Calculated properties

HSE gives HfNF (#70) a calculated smallest valence-to-conduction band separation at the same k-point of 4.29 eV.

HSE06+D3 gives aluminum monoxycarbide (Al2CO) (#26) a calculated smallest valence-to-conduction band separation at the same k-point of 3.79 eV, a density of 3.16 g/cm³ and an E_compound − E_competing phases of 101 meV/atom. As measured, Al2CO (wurtzite, P63mc) has a density of 3.09 g/cm³ (X-ray density).